Simulation summary

Formula  Symmetry  Method  Theoretical smallest direct gap [eV]
Ag<sub>2</sub>BeSnSe<sub>4</sub> (silver beryllium tin selenide)  I-4  HSE06  1.41